With RPA+rSE@PBEsol//r2SCAN+rVV10, we obtain for AlMe2Cl adsorbed on fluorinated monoclinic ZrO2(-111), with 18.0 F per nm² (not dissociated, surface concentration 0.75E14 cm-2) (remark: not checked against measurements; counts from the monomer, though the vapour can be largely dimers; the surface is metastable, as it has a lower form; at best metastable, as a reacted form is lower in r2SCAN+rVV10; a bond of the surface opens) an adsorption energy E_ads (negative = exothermic) of -1.39 eV.
Calculations on CO_ads on nickel (111) with r2SCAN+rVV10//rev-vdW-DF2 (remark: the same calculation in rev-vdW-DF2 missed its lab check) yield an E_ads (negative if bound) of -2.03 eV and a formation energy E_f with respect to gaseous CH4, H2O and H2 of 1.04 eV.
Calculations on Si(OEt)4 adsorbed on bare rutile SnO2(110) (coverage 0.78 per nm², intact) with rev-vdW-DF2//r2SCAN+rVV10 (remark: not checked against measurements; depends on the slab's thickness; at best metastable, as a reacted form is lower in r2SCAN+rVV10) yield an adsorption energy E_ads (negative = exothermic) of -2.23 eV.
Calculations on hexafluoroacetylacetone (enol) adsorbed on bare Cu2O(111) (not dissociated, surface concentration 0.81E14 cm-2) with ωB97M-V//r2SCAN+rVV10 (remark: not checked against measurements; at best metastable, as a reacted form is lower in r2SCAN+rVV10) yield an adsorption energy E_ads (negative = exothermic) of -1.46 eV.
With r2SCAN+rVV10//rev-vdW-DF2, we obtain for C2H2 adsorbed on Rh(111) precovered with 23.8 B per nm² (1.01 nm² cell) (remark: the same calculation in rev-vdW-DF2 missed its lab check on clean surfaces; the surface itself rearranges; the layer rearranges into a lower form than its reference; the layer has a lower arrangement that the search missed; the slab's lower magnetic state isn't used) an E_ads (negative if bound) of -3.63 eV and a coverage-induced change in adsorption energy from the clean surface (positive if weaker) of -0.48 eV.
With HSE06-D3//r2SCAN+rVV10, we obtain for adsorption structure of SiH4 on bare, non-hydroxylated α-Al2O3(0001) (not dissociated, surface concentration 0.73E14 cm-2) (remark: not checked against measurements; at best metastable, as a reacted form is lower in r2SCAN+rVV10) an adsorption energy E_ads (negative = exothermic) of -0.64 eV.
Calculations on MeNH2 adsorbed on Si(100)-(2×1), with one OH and one H on each dimer, and every OH on the same side of the row (not dissociated, surface concentration 0.85E14 cm-2) with RPA+rSE@PBEsol//r2SCAN+rVV10 (remark: not checked against measurements) yield an adsorption energy E_ads (negative = exothermic) of -0.79 eV.
With HSE06-D3//r2SCAN+rVV10, we obtain for 2,4-dimethyl-1,3-pentadiene adsorbed on α-cristobalite SiO2(101) with 4.9 single silanols per nm² (not dissociated, surface concentration 0.61E14 cm-2) (remark: the same calculation in r2SCAN+rVV10 missed its lab check) an adsorption energy E_ads (negative = exothermic) of -0.79 eV.
With rev-vdW-DF2, we obtain for SiBr2 adsorbed on Si-terminated ZrSi2(021) (axes c < a < b) (remark: this method missed its lab check; some starts fell apart, so it may be short-lived) an E_ads (negative if bound) of -2.38 eV and a formation energy E_f with respect to gaseous HBr, SiH4 and H2 of -2.60 eV.
With RPA+rSE@PBEsol//r2SCAN+rVV10, we obtain for the HfCl4 + bare wurtzite ZnO(10-10) system (not dissociated, surface concentration 0.75E14 cm-2) (remark: not checked against measurements) an adsorption energy E_ads (negative = exothermic) of -4.05 eV.
Calculations on MoBr4 adsorbed on the (110) facet of Mo3Si with Si as the terminating layer with rev-vdW-DF2 (remark: this method missed its lab check) yield an E_ads (negative if bound) of -3.60 eV and an E_form (ref. Mo(s), HBr(g), H2(g)) of -4.42 eV.
With ωB97M-V//r2SCAN+rVV10, we obtain for the TaCl5/amorphous InGaZnO4 adsorption system with a bare substrate (not dissociated, surface concentration 0.86E14 cm-2) (remark: not checked against measurements; partly dissociated, with a bond stretched by over 18%; one small patch, and a learned potential made the glass; a bond of the surface opens) an adsorption energy E_ads (negative = exothermic) of -3.78 eV.
With rev-vdW-DF2, we obtain for the Al/Co-terminated CoAl(110) slab with adsorbed Al(iPr-amd)(C2H5)2 (iPr-amd: N,N'-diisopropylacetamidinate) (remark: this method missed its lab check; some starts fell apart, so it may be short-lived) an E_ads (negative if bound) of -1.41 eV and an E_f (vs. Al(s), CH4(g), NH3(g), H2(g)) of 6.80 eV.
With rev-vdW-DF2, we obtain for SiO adsorbed on Ru(10-11) (remark: this method missed its lab check) an E_ads (negative if bound) of -3.49 eV and a formation energy E_f with respect to gaseous H2O, SiH4 and H2 of -2.18 eV.
With HSE06-D3//r2SCAN+rVV10, we obtain for trifluoroacetylacetone (enol) adsorbed on a free monolayer of MoS2 (coverage 0.72 per nm², intact) (remark: not checked against measurements) an adsorption energy E_ads (negative = exothermic) of -0.67 eV.
Calculations on HBr on the mixed aluminum/scandium-terminated Al3Sc (111) surface with RPBE//rev-vdW-DF2 (remark: the same calculation in rev-vdW-DF2 missed its lab check; some starts fell apart, so it may be short-lived) yield an E_ads (negative if bound) of -0.03 eV.
Calculations on CO on Si0.5Ge0.5(100)-(2×1):Cl, one Cl on every dimer atom (not dissociated, surface concentration 0.82E14 cm-2) with rev-vdW-DF2//r2SCAN+rVV10 (remark: not checked against measurements; one random arrangement of the alloy) yield an adsorption energy E_ads (negative = exothermic) of -0.09 eV.
With RPBE//rev-vdW-DF2, we obtain for Al(CH3)3 adsorbed on Al/Ni-terminated NiAl(110) precovered with 1.8 (Cp) per nm² (1.64 nm² cell) (remark: the same calculation in rev-vdW-DF2 missed its lab check on clean surfaces) an E_ads (negative if bound) of -0.10 eV.
Calculations on SiH2Cl2 adsorbed on a free monolayer of WSe2 (coverage 0.66 per nm², intact) with RPBE-D3//r2SCAN+rVV10 (remark: not checked against measurements) yield an adsorption energy E_ads (negative = exothermic) of -0.39 eV.
With r2SCAN+rVV10, we obtain for Sn(iPr)(NMe2)3 adsorbed on bare Cu(111) (not dissociated, surface concentration 0.67E14 cm-2) (remark: this method missed its lab check; partly dissociated, with a bond stretched by over 18%; at best metastable, as a reacted form is lower in r2SCAN+rVV10) an adsorption energy E_ads (negative = exothermic) of -2.29 eV.
With optB88-vdW//rev-vdW-DF2, we obtain for SiCl2 on the Si/Ti-terminated C54 TiSi2(131) surface (a < b < c setting) (remark: the same calculation in rev-vdW-DF2 missed its lab check; some starts fell apart, so it may be short-lived) an E_ads (negative if bound) of -3.34 eV and a formation energy E_f with respect to gaseous HCl, SiH4 and H2 of -3.59 eV.
Calculations on HF on mixed Cl/NH-terminated β-Si3N4(0001), 6.0 Cl and 6.0 NH per nm² (not dissociated, surface concentration 0.67E14 cm-2) with HSE06-D3//r2SCAN+rVV10 (remark: not checked against measurements; at best metastable, as a reacted form is lower in r2SCAN+rVV10) yield an adsorption energy E_ads (negative = exothermic) of -0.17 eV.
Calculations on CO2 adsorbed on W(110), with half a layer of O in threefold hollows (2×1) (coverage 0.88 per nm², intact) with r2SCAN+rVV10 (remark: not checked against measurements; a lower site may have been missed) yield an adsorption energy E_ads (negative = exothermic) of -0.70 eV.
With rev-vdW-DF2, we obtain for BH2F adsorbed on Mo(321) (remark: this method missed its lab check) an E_ads (negative if bound) of -1.99 eV and a formation energy E_f with respect to gaseous BH3, HF and H2 of -3.42 eV.